Simulation summary

Task: estimate the r2SCAN on HSE06 geometries result for the F-H pair (F_{O}–Hᵢ) in monoclinic HfO₂ (charge -1, spin 1/2, on the O site with 3 Hf at a mean 2.08 Å, about C1 symmetry, nucleus: F with 1 H at 2.14 Å and 3 Hf at 2.18 to 2.27 Å, part of the defect, 2.19 Å from the atom with the most spin) (remark: this charge is never the stable one; in a test radical the isotropic part was over 25% off the all-electron value).
Answer: a_iso(¹⁹F) 17.7 MHz and anisotropic ¹⁹F hyperfine constant b (A∥ = a + 2b) 5.08 MHz

Q: What does CCSD(T)//ωB97X-D3(BJ) give for the gas-phase ion-pair dissociation e⁻ + SO₂H₂ → S(O)H₂⁺ + O⁻ + e⁻ (remark: not checked against measurements)?
A: The E_th (thermochemical, 0 K) is 13.02 eV.

Q: What does optB88-vdW//rev-vdW-DF2 give for the reaction Ru(EtCp)(dmpd)* → Ru(cyclo[C(CHCH3)CHCHCHCH])(dmpd)* + H* on Ru(0001) precovered with 10.1 H per nm² (1.59 nm² cell, dmpd: 2,4-dimethylpentadienyl) (remark: the same calculation in rev-vdW-DF2 missed its lab check on clean surfaces' barriers; the search may have missed a lower arrangement of the layer; any barrier to entering the layer is left out)?
A: The saddle-point energy with respect to the gaseous reactant is -0.70 eV.

Task: estimate the r2SCAN+rVV10 result for the short-circuited Ru/wz-ZnO/Ru heterostructure with all layers (0001)-oriented (8 cation planes thick, hcp Ru strained to fit the film, abrupt single-domain model) (remark: not checked against measurements).
Answer: minimum in-plane principal strain applied to the electrode to match the film (positive for tension) 3.6 % and higher principal epitaxial strain of the electrode on the film (tensile positive) 3.6 %

Q: What does ωB97M-V//ωB97X-D3(BJ) give for the gas-phase dissociation Rh(Me-amd)(CO)⁺ → Rh(CO)⁺ + Me-amd (Me-amd: N,N'-dimethylacetamidinato) (remark: not checked against measurements)?
A: The fragmentation energy at 0 K is 3.87 eV.

Task: estimate the HSE result for interstitial H in wurtzite CdSe in P63mc (with the pure elements as reservoirs) (remark: not checked against measurements).
Answer: energy of defect formation with the Fermi level at the gap centre 0.64 eV, equilibrium charge state for a mid-gap Fermi level 1 e and defect formation energy at the valence band maximum (q = +1) -0.15 eV

Q: What does LAK with a full core hole on r2SCAN geometries give for an O atom (neighbours Ga at 1.83 Å (which has 4 O), Ga at 1.92 Å (4 O), In at 2.28 Å (4 O); 2.8 Å from the defect) at an O vacancy (charge 0; the missing O was bonded to 2 In and 2 Ga; nearest metals In at 1.6 Å, Ga at 2.0 Å, Ga at 2.4 Å, In at 2.6 Å and Zn at 2.9 Å) in InGaZnO₄ in the amorphous state (remark: such values missed their lab check; a learned potential made the glass)?
A: The change in oxygen K-edge X-ray absorption onset energy from that of the same atom without the defect is -0.87 eV and the defect-induced shift of the same atom's O K-edge absorption centroid is -0.21 eV.

Task: estimate the transition-state theory on r2SCAN+rVV10 result for the reaction Ru(tmm)(CO)3 → Ru(tmm)(CO)2* + CO (Ru(tmm)(CO)3 = tricarbonyl(trimethylenemethane)ruthenium) at a full inhibitor layer of acetic acid (bound by AcOH + OH* → C2H3O2* + H2O; 3.4 per nm²) on amorphous SiO₂ surface bearing 4.1 OH groups per nm² (10 Pa gas pressure, 1.45 nm² cell) (remark: not checked against measurements; from a constrained structure, not a true saddle; one patch of a glass that a learned potential made; the constraint may raise the top; the slab has a lower form; with estimated vibrations).
Answer: common logarithm of the net per-site reaction rate in s⁻¹ at 150 °C, competition from other reactions ignored -19.6, common logarithm of the net per-site reaction rate in s⁻¹ at 250 °C, competition from other reactions ignored -16.2 and common logarithm of the net per-site reaction rate in s⁻¹ at 350 °C, competition from other reactions ignored -13.9

Q: What does HSE give for N_O in the TiN(001)/a-HfO₂/TiN(001) stack (N = 8.6×10¹³ cm⁻², 2.4 Å from the electrode's outermost plane at interface 1, site with 2 Hf and 1 Ti bonds) (remark: one site in one model; includes another atom's leaving its site)?
A: The number of electrons donated to the metal gate by the defect, Bader partitioning is -0.42 and the charge state of the N atom by Bader charge partitioning is -1.76 e.

Q: What does harmonic transition-state theory on RPBE//rev-vdW-DF2 give for WBr₄(ads) → WBr₃(ads) + Br(ads) on the W(110) surface (remark: the barrier may be too low, as DFT didn't follow the whole path; a reactant or product has no intact minimum)?
A: The log₁₀ of the forward rate constant k_f (s⁻¹) at 200 °C is 11.1, the log₁₀ of the forward rate constant k_f (s⁻¹) at 300 °C is 11.3 and the log₁₀ of the forward rate constant k_f (s⁻¹) at 400 °C is 11.5.

Task: estimate the r²SCAN result for interstitial H at the I3 (T2) stacking fault on (0001) in Ge in P6₃/mmc (net charge +1 e) (remark: not checked against measurements).
Answer: ΔE_seg (most stable site in or adjacent to the fault, < 0 if bound) -0.035 eV

Task: estimate the PBE0-D3(BJ)//ωB97X-D3(BJ) result for the gas-phase dissociative electron attachment e⁻ + AlCpH2 → AlCpH + H⁻ (remark: not checked against measurements).
Answer: E_th (thermochemical, 0 K) 2.56 eV

Q: What does ωB97M-V//ωB97X-D3(BJ) give for the gas-phase dissociative ionization e⁻ + C3H6 → allyl⁺ + H + 2 e⁻ (parent molecule: propene, allyl: allyl radical)?
A: The E_th (thermochemical, 0 K) is 11.71 eV.

Q: What does RPBE give for WSi2 in I4/mmm (C11b structure, in tension along [100], other stresses relaxed) (remark: the same calculation in r2SCAN missed its lab check; in r2SCAN an instability sets in before the peak)?
A: The ideal tensile strength (ITS, first local maximum in true stress) is 33.5 GPa.

Q: What does RPBE ΔSCF on r2SCAN+rVV10 geometries give for a surface Al atom (bonded to 8 Ni and 5 Al, and to N of the adsorbate; 2.0 Å below the adsorbate-free surface's top heavy atom) beside reacted NF3 (split into N (on Al and Ni) and 3 × F (on Al)) on bare NiAl(110) (coverage 1.08 per nm²) (remark: its lab check passed, but had no case like this; its calibration, in a metal, may not carry over; other products may be lower)?
A: The Al 2p3/2 core-level binding energy relative to E_F (calibrated against one experimental peak) is 72.81 eV.

Q: What does PBEsol on HSE06 geometries give for an In vacancy defect (Vac_{In}) in bixbyite In₂O₃ (charge +2, spin 3/2, on the In site with 6 O at a mean 2.19 Å, about C2 symmetry, nucleus: In with 6 O at 2.10 to 2.27 Å, 2.27 Å from the atom with the most spin, mean of 2 alike) (remark: a lower, rearranged state exists; the state is in doubt; the ground state is unsure; not a gapped ground state in this method)?
A: The quadrupolar coupling constant C_Q of ¹¹⁵In is 129 MHz and the integrated spin magnetization in the atom's Voronoi volume is -0.004 electrons.

Q: What does r2SCAN on r2SCAN+rVV10 geometries give for intact adsorbed H2O on pristine molybdenum (110) substrate (θ = 0.89 nm⁻²) (remark: at best metastable, as a reacted form is lower)?
A: The work function after adsorption is 4.12 eV.

Task: estimate the CCSD(T)//ωB97X-D3(BJ) result for the gas-phase ion-pair formation e⁻ + CH2NMe2 → CH3N(CH)CH3⁺ + H⁻ + e⁻ (parent molecule: dimethylaminomethyl radical) (remark: not checked against measurements).
Answer: E_th (thermochemical, 0 K) 9.71 eV

Task: estimate the r2SCAN-D4//ωB97X-D3(BJ) result for the gas-phase dissociation SnMe2(tBu) → SnMe(tBu) + CH3 (remark: not checked against measurements).
Answer: BDE(0 K) 1.70 eV

Task: estimate the HSE result for Ta_Zr defect in a free-standing 1T-ZrS₂ monolayer (remark: a lower bound, as the guest's own compounds aren't counted; not checked against measurements).
Answer: energy of formation when neutral, zirconium-rich, taking tantalum from its bcc crystal 2.34 eV and energy of formation when neutral, sulfur-rich, taking tantalum from its bcc crystal -2.96 eV

Q: What does r²SCAN give for an excess Co atom dissolved in methylated organosilicate (SiCOH), one –CH3 per Si (+1 charge state, average over supercells) (remark: not checked against measurements; the glass is a bond-switching model; a saddle is unconfirmed)?
A: The E_m (10 Å, from lowest-energy site) is 0.91 eV.

Task: estimate the optB88-vdW//rev-vdW-DF2 result for Ta(CH₃)Cl₄* on Al-terminated Al₃Ta(110) (remark: the same calculation in rev-vdW-DF2 missed its lab check).
Answer: energy of formation from Ta(s), CH₄(g), HCl(g) and H₂(g) -4.79 eV

Q: What does binary-encounter-Bethe (BEB) theory on Hartree-Fock orbitals with an ωB97M-V threshold give for gaseous SiHFBr (name: bromofluorosilyl radical) (remark: not checked against measurements)?
A: The peak electron-impact TICS is 7.87 Å² and the electron energy at the ionization cross section maximum is 70 eV.

Task: estimate the harmonic transition-state theory on r2SCAN+rVV10//rev-vdW-DF2 result for the reaction Al(CH3)2(Cp)* → Al(CH3)2* + (Cp)* on Al/Ir-terminated IrAl(110) (remark: the same calculation in rev-vdW-DF2 missed its lab check on barriers).
Answer: log₁₀ of the forward rate constant k_f (s⁻¹) at 200 °C 6.2, log₁₀ of the forward rate constant k_f (s⁻¹) at 300 °C 7.5, log₁₀ of the forward rate constant k_f (s⁻¹) at 400 °C 8.4, log10 of the reverse rate coefficient in s⁻¹ per surface site at 300 °C, for unit coverages of the reacting species 9.3 and log10 of the reaction probability per gas-surface collision at 300 °C 0.0

Q: What does r2SCAN+rVV10//rev-vdW-DF2 give for the surface reaction CCHCHC(ads) → CHCHC(ads) + C(ads) on Si-terminated C49-TiSi₂(021) (indexed with a < c < b) (remark: not checked against measurements)?
A: The reaction energy E_rxn, non-interacting separate adsorbates is -0.46 eV.

Q: What does r2SCAN+rVV10 give for polar orthorhombic (Pca21) Hf0.5Zr0.5O2 with Ge on 6.25% of the cation sites ((111) film at +2% biaxial strain, one quasi-random Hf15Zr15Ge2O64 cell, lowest unconstrained path found for polarization reversal in 32 formula units)?
A: The volume per cation site at the transition state is 33.97 Å3 and the theoretical bandgap (at the transition state) is 4.57 eV.

Task: estimate the r2SCAN+rVV10 result for one Ne atom in borophosphosilicate glass with a 3:2:14 molar ratio of boron to phosphorus to silicon (model composition Si₂₈B₆P₄O₇₅) (site: bottleneck of one cell, ring atoms: 4 Si, 1 B, 2 P, 7 O, center to nearest atom of undisturbed glass: 2.02 Å, closest contact: Ne–O 2.41 Å) (remark: the glass is a bond-switching model; the top is approximate, as no saddle converged).
Answer: length of the activated jump 4.7 angstrom, maximum net displacement of a glass atom in the jump over the barrier 0.2 angstrom, E_TS − E(shallower site) for that single hop at coarser settings 0.48 eV and single-hop migration barrier from the deeper site (coarser settings) 0.50 eV

Q: What does HSE06 ΔSCF on r2SCAN geometries give for the C-O pair (C_{Al}–Oᵢ) in corundum (Al₂O₃) (charge +1, atom: C with 4 O at 1.38 to 1.42 Å, part of the defect) (remark: such values missed their lab check)?
A: The C 1s BE shift referenced to the carbon-on-aluminum defect with charge +1 is -0.05 eV.

Q: What does transition-state theory on PBE0-D3(BJ)//ωB97M-V give for the gas-phase reaction TaI5 + NH3 → TaI4(NH2) + HI (remark: not checked against measurements; the barrier from the reactants' complex may be much higher)?
A: The log10(k′/s⁻¹), with k′ the pseudo-first-order rate constant at 100 Pa co-reactant and 200 °C is -0.6, the log10(k′/s⁻¹), with k′ the pseudo-first-order rate constant at 100 Pa co-reactant and 300 °C is -0.1 and the log10(k′/s⁻¹), with k′ the pseudo-first-order rate constant at 100 Pa co-reactant and 400 °C is 0.3.

Task: estimate the LAK on r2SCAN geometries result for an In atom (bonded to 5 O at 2.08 to 2.17 Å) in amorphous InGaZnO_x (In/Ga/Zn molar ratio 2/1/1) (quenched, defect-free, sample ID 1) (remark: such values missed their lab check, which had only other elements; a learned potential made the glass).
Answer: ¹¹⁵In quadrupole coupling C_Q (eQV_zz/h) 123 MHz

Task: estimate the r²SCAN result for the vacancy-H pair (Vac_{N}–Hᵢ) in wurtzite AlN in P6₃mc (net charge +2 e) (remark: such values missed their lab check; the H fills the vacancy).
Answer: initial-state chemical shift of the N 1s binding energy with respect to the defect-free host, averaged over 3 atoms located 3.0 Å from the center of the defect 1.12 eV, initial-state chemical shift of the N 1s binding energy with respect to the defect-free host, averaged over 6 atoms located 3.1 Å from the center of the defect 1.12 eV, initial-state N 1s core-level shift ΔE_B with respect to the perfect crystal for the atom at 3.2 Å from the defect centre 1.11 eV and initial-state N 1s core-level shift ΔE_B with respect to the perfect crystal for the atom at 4.9 Å from the defect centre 1.45 eV

Q: What does r²SCAN give for Zr migration by the interstitial mechanism in diamond cubic Si in Fd-3m (path: the lowest for long-range travel, charge +1) (remark: a change of spin could lower the barrier; this method missed its lab check)?
A: The activation volume for migration (positive when the barrier increases with pressure) is 7.9 Å3, the lowest slope of migration energy vs. tensile biaxial strain in the (001) plane among hop orientations is -66 meV/%, the strain derivative of the migration barrier for biaxial strain in the (001) plane (tensile positive), maximum over orientations is -58 meV/%, the lowest (signed) strain coefficient of the migration energy among orientations, under uniaxial tension along [110] is -101 meV/% and the max. dE_m/dε over orientations (uniaxial stress ∥ [110], tensile ε > 0) is 40 meV/%.